Simulation summary

- HfZrTi2As2 in I4mm, #107: r2SCAN meta-GGA formation energy -1.0 eV atom⁻¹